## cubic BAs (F-43m), point defect Cl<sub>As</sub>, charge state +2, free-carrier scattering neglected, defect concentration 1 × 10²⁰ cm⁻³, T = 300 K, RTA
HSE06 (partly with r2SCAN force constants) + T-matrix and Boltzmann transport results
remark: the same calculation in r2SCAN missed its lab check on dopants that give free carriers; from a small supercell, whose images affect the defect strongly; rough, as an atom is too loosely held to be harmonic
phonon frequency (below which 50% of the heat is carried): 4.5 THz
phonon mean free path (below which 50% of the heat is carried): 68 nm

## F on O's site in amorphous In2O3, charge +1, as a fluoride ion, with F bonded to In at 2.11 Å, In at 2.15 Å, In at 2.27 Å
DFT-r2SCAN results
remark: a learned potential made the glass
highest harmonic wavenumber of the defect's atoms, with the host held: 479 cm-1
Bader charge of that F: -0.80 e

## HfO<sub>2</sub>/Si(001) interface, Hf atom (bonded to 6 O at 2.00 to 2.31 Å and 1 F at 2.66 Å; bonded to the added F; 3.1 Å into the amorphous HfO2 from the interface) at an O vacancy with added F (charge +1; 0.5 Å into the amorphous HfO2 from the interface) in a stack
HSE06 ΔSCF results
remark: atoms' shifts narrowly missed their lab check; one small model of the interface; the frozen core made Hf's shifts 21% too large in test molecules
core-level Hf 4f binding-energy shift (relative to the mean line inside the amorphous HfO2 without the defect): 0.12 eV

## InGaZnO<sub>4</sub> (amorphous, quench rate = 3 K/ps), nearest metal to an H on metal at an O vacancy holding one H (charge -1; with two electrons trapped on metals)
LAK ΔSCF on r2SCAN geometries results
remark: not checked against measurements; a learned potential made the glass; some sites may ionize in a larger cell; some sites include a lasting rearrangement of the glass; most sites are probably less stable than at charge +1
scatter (1σ) of the core-level Zn 2p binding-energy shift (over 14 sites where that is Zn): 0.19 eV